First-principles data

With HSE06, we obtain for an In dangling bond (backed by two P and one O) with added OH near the interface of HfO2 on In-terminated InP(001) (1.0 Å into the InP from interface 2, the lower cation-terminated (001) face of InP against HfO2) (remark: one site in one model; shallow levels aren't counted; a lower structure may be missing; the passivant also bonds to other atoms; its depth differs with its charge) a charge state with the lowest formation energy at every Fermi level in the InP gap of 0.00 e.